Calculated properties

Hg3MgTe4 (R3m), (11-20) slab, 6.9 Å thin film by r²SCAN → surface formation energy 0.22 J m-2
NaCd4As3 (R-3m), (11-20) surface, 4.4 Å film by SOGGA (remark: doubtful: it includes the strain energy of another functional's geometry) → surface formation energy 0.51 J m-2
In2STe2 (Imm2), (100) slab, 6.5 Å thin film by rev-vdW-DF2 (remark: doubtful: it includes the strain energy of another functional's geometry) → surface formation energy 0.45 J m-2
IrKS2 (R-3m), (11-20) slab, 9.3 Å thin film by optB86b-vdW (remark: doubtful: it includes the strain energy of another functional's geometry) → surface formation energy 1.10 J m-2
Pd2AuAgSn4 (P-3m1), (11-20) surface, 10.4 Å film by GGA-PBEsol → surface formation energy 0.96 J m-2
NiAgCu2 (I4/mmm), (100) surface, 5.6 Å film by WC (remark: doubtful: it includes the strain energy of another functional's geometry) → surface formation energy 1.96 J m-2
Mo4W4Ta (I4/mmm), (100) slab, 18.9 Å thin film by PET-OMat-S (machine-learned potential) → surface formation energy 3.51 J m-2
In6NiMgSr2 (P-3m1), (10-10) slab, 12.0 Å thin film by r²SCAN (remark: doubtful: the cells may differ in a second way, such as a distortion that only some of them made, so their differences needn't come from the stated change) → surface formation energy 0.56 J m-2
RuLaMg (P-62m), (10-10) slab, 12.5 Å thin film by MACE-MPA-0 (machine-learned potential) → surface formation energy 0.90 J m-2
La6GeSe5 (C2/m), (010) slab, 12.8 Å thin film by r2SCAN+SOC (remark: doubtful: it includes the strain energy of another functional's geometry) → surface formation energy 0.87 J m-2
PtCaSiGe2 (I4mm), (100) slab, 4.4 Å thin film by GGA-PBEsol → surface formation energy 0.94 J m-2
Mg2BaSi2 (I4/mmm), (100) slab, 11.5 Å thin film by vdW-DF-cx (remark: doubtful: it includes the strain energy of another functional's geometry) → surface formation energy 1.16 J m-2
Ag2S3 (Fdd2), (100) slab, 15.0 Å thin film by WC (remark: doubtful: it includes the strain energy of another functional's geometry) → surface formation energy 0.52 J m-2
Ta2Zr3C5 (C2/m), (100) slab, 9.3 Å thin film by MACE-MPA-0 (machine-learned potential) → surface formation energy 3.66 J m-2
PtPdTe4 (C2/m), (110) surface, 11.9 Å film by BEEF-vdW (remark: doubtful: it includes the strain energy of another functional's geometry) → surface formation energy 0.65 J m-2
Ga3NbTi4 (I4/mcm), (101) slab, 9.0 Å thin film by SevenNet-0 (machine-learned potential) → surface formation energy 1.67 J m-2
NbVO4 (P2/c), (001) slab, 7.5 Å thin film by r²SCAN → surface formation energy 1.49 J m-2
NiSc2La (P4/mmm), (110) slab, 9.2 Å thin film by SevenNet-l3i5 (machine-learned potential) → surface formation energy 0.59 J m-2
Mn4NbP2 (P42/mnm), (001) slab, 3.6 Å thin film by GGA-PBEsol → surface formation energy 2.87 J m-2
Ti2Mo2CN (Imm2), (010) surface, 4.2 Å film by LDA (remark: doubtful: it includes the strain energy of another functional's geometry) → surface formation energy 2.39 J m-2
LaY3S6 (P21/m), (010) surface, 6.0 Å film by HSE → surface formation energy 0.86 J m-2
Cr2SbTe6 (P-31m), (11-20) surface, 3.5 Å film by LDA+SOC (remark: not the ground state; doubtful: it includes the strain energy of another functional's geometry) → surface formation energy 0.62 J m-2
Ni4Pd3Co2 (C2/m), (001) slab, 22.0 Å thin film by PET-OMat-S (machine-learned potential) → surface formation energy 1.94 J m-2
Al4PAs3 (P3m1), (11-20) slab, 4.0 Å thin film by WC (remark: doubtful: it includes the strain energy of another functional's geometry) → surface formation energy 0.67 J m-2
CaNiSi2 (P63/mmc), (11-20) surface, 7.7 Å film by HSE (remark: doubtful: it includes the strain energy of another functional's geometry) → surface formation energy 1.12 J m-2
AuRuTi2 (P4/mmm), (110) slab, 8.6 Å thin film by HSE12s+SOC (remark: doubtful: it includes the strain energy of another functional's geometry) → surface formation energy 1.88 J m-2
IrAsTe (P21/c), (001) slab, 15.5 Å thin film by PET-OMAD-S (machine-learned potential) → surface formation energy 1.01 J m-2
Ni2TiSi6 (P-3m1), (10-10) slab, 12.8 Å thin film by HSEsol (remark: doubtful: it includes the strain energy of another functional's geometry) → surface formation energy 1.68 J m-2
Sc4Ru3Fe (I4/mmm), (100) surface, 8.9 Å film by GGA-PBEsol → surface formation energy 1.99 J m-2
HgAgSI (P212121), (010) slab, 7.6 Å thin film by GGA-PBEsol → surface formation energy 0.12 J m-2
Au2MgCa (R-3m), (11-20) slab, 7.0 Å thin film by LDA (remark: doubtful: it includes the strain energy of another functional's geometry) → surface formation energy 0.98 J m-2
BiCa2Na3O6 (Fddd), (001) slab, 10.0 Å thin film by r²SCAN → surface formation energy 1.06 J m-2